{"formula": "Mn₆RuPtN₂ (manganese ruthenium platinum nitride)", "sg": "P4/mmm, no. 123", "case": "biaxial ε∥ = +0.75%, (001) plane", "xc": "GGA-PBEsol", "remark": "doubtful", "volume [A^3/atom]": 11.1}